Crystal  Case  Method  Remark  Result
clean GaAs(110)  surface Ga atom (bonded to 3 As, and to Si of the adsorbate; 0.2 Å below the adsorbate-free surface's top heavy atom) beside the adsorbed product of the step Si2Cl6 → SiCl3* + SiCl3* (SiCl3 = trichlorosilyl), coverage 0.74 per nm²  r²SCAN ΔSCF on r²SCAN+rVV10 geometries  its lab check passed, but had no case like this; its calibration, in a metal, may not carry over; the product may have lower forms  Ga 2p3/2 core-level binding energy (CLBE, from the surface's pre-adsorption vacuum level, aligned to one measured peak) 1121.86 eV
bare (010) β-Ga2O3  surface Ga atom (bonded to 3 O, and to N of the adsorbate; level with the adsorbate-free surface's top heavy atom; one of 2 alike) beside the adsorbed product of the step Hf(NMe2)4 → Hf(NMe2)3* + NMe2*, coverage 0.73 per nm²  r²SCAN ΔSCF on r²SCAN+rVV10 geometries  its lab check passed, but had no case like this; the surface is metastable, as it has a lower form; its calibration, in a metal, may not carry over; the product may have lower forms  Ga 2p3/2 core-level binding energy (CLBE, from the surface's pre-adsorption vacuum level, aligned to one measured peak) 1122.76 eV
clean Cu(111)  Ga atom (in BrGa; bonded to Br, and to 3 Cu of the surface) of reacted GaBr3 (split into BrGa (on Cu) and 2 × Br (on Cu)), coverage 1.14 per nm²  r²SCAN ΔSCF on r²SCAN+rVV10 geometries  its lab check passed, but had no case like this; its calibration, in a metal, may not carry over; other products may be lower  binding energy of the Ga 2p3/2 photoemission line (zero at the Fermi level, calibrated using one measured line) 1116.86 eV
clean GaN(10-10)  surface Ga atom (bonded to 4 N, and to Al of the adsorbate; 1.1 Å below the adsorbate-free surface's top heavy atom) beside reacted AlEt3 (split into C2H5Al (on Ga and N) and 2 × C2H5 (on Ga)), coverage 1.01 per nm²  HSE06 ΔSCF on r²SCAN+rVV10 geometries  its lab check passed, but had no case like this; its calibration, in a metal, may not carry over; other products may be lower  Ga 2p3/2 core-level binding energy (CLBE, from the surface's pre-adsorption vacuum level, aligned to one measured peak) 1121.73 eV
clean Pd(111)  Ga atom (in C2H5Ga; bonded to C, and to 3 Pd of the surface) of reacted GaEt3 (split into C2H5Ga (on Pd) and 2 × C2H5 (on Pd)), coverage 0.95 per nm²  PBEsol ΔSCF on r²SCAN+rVV10 geometries  its lab check passed, but had no case like this; its calibration, in a metal, may not carry over; other products may be lower  binding energy of the Ga 2p3/2 photoemission line (zero at the Fermi level, calibrated using one measured line) 1116.17 eV
clean m-HfO2(001)  Ga atom (bonded to 3 C, and to O of the surface) of intact adsorbed GaEt3, coverage 0.95 per nm²  r²SCAN ΔSCF on r²SCAN+rVV10 geometries  its lab check passed, but had no case like this; the surface is metastable, as it has a lower form; its calibration, in a metal, may not carry over  Ga 2p3/2 core-level binding energy (CLBE, from the surface's pre-adsorption vacuum level, aligned to one measured peak) 1121.89 eV